- short-circuited ZrN(111)/Al$_{0.75}$Y$_{0.25}$N(0001)/ZrN(111) capacitor with a wurtzite film and Zr-terminated electrodes, 8 cation planes thick, ordered alloy with zigzag chains of the rarer cation, rock-salt ZrN strained to fit the film, abrupt single-domain model, at the interface that the polarization points toward: r2SCAN+rVV10 (remark: not checked against measurements) d$_{int}$ (last cation plane of the film to first plane of the electrode) 2.53 Å, first-layer buckling of the electrode 0.22 Å, Bader charge per unit area of the electrode half nearer the interface 2.37 e/nm², average net charge on the film's outermost nitrogen atoms from Bader analysis -2.29 e, maximum height of the film's N atoms above its outermost cation plane -0.08 Å
- ZrF$_3$* → ZrF$_2$* + F* on the Al-terminated D0₂₃ ZrAl$_3$(110) surface: rev-vdW-DF2 stretched Zr-F bond length in the TS geometry (bond breaking) 3.90 Å, ν‡ (magnitude of the imaginary frequency, fixed slab) 44 cm^-1, transition-state net Bader charge of the adsorbate -0.91 e, ZPE correction to the forward barrier -0.02 eV
- In$_2$O$_3$ with an amorphous structure, O atom (bonded to 3 In; 2.88 Å from the defect) at an O vacancy (charge +2; the missing O was bonded to 4 In; nearest metals In at 2.2 Å, In at 2.6 Å, In at 2.7 Å, In at 2.8 Å and In at 3.6 Å): r2SCAN meta-GGA (remark: such values missed their lab check; a learned potential made the glass; includes a lasting rearrangement of the glass) ¹⁷O quadrupole coupling constant (C_Q) 5.63 MHz, quadrupole asymmetry parameter η 0.46
- SiH$_3$N(CH$_3$)$_2$ adsorbed on the (010) surface of ScSi with mixed Sc/Si termination (lattice parameters c < a < b): rev-vdW-DF2 (remark: this method missed its lab check on binding energies; some starts fell apart, so it may be short-lived) ΔG$_{ads}$ (harmonic approximation, 200 °C, 10 Pa) -0.31 eV, ΔG$_{ads}$ (harmonic approximation, 300 °C, 10 Pa) -0.01 eV, ΔG$_{ads}$ (harmonic approximation, 400 °C, 10 Pa) 0.28 eV